DFT results

DFT (PBE) run on cubic perovskite caesium calcium fluoride finished: magnetic moment = 0.00 μB/atom
r2SCAN meta-GGA run on cubic BaSrYNbO6 (space group F-43m, No. 216) finished: magnetic moment = 0.00 μB/atom
r2SCAN meta-GGA run on triclinic Pr2NiGaO6 (space group P-1, No. 2) (remark: 4f moments left out) finished: magnetic moment = 0.00 μB/atom
r2SCAN meta-GGA run on hexagonal Ti2Fe3Al (space group P63/mmc, No. 194) finished: magnetic moment = 0.59 μB/atom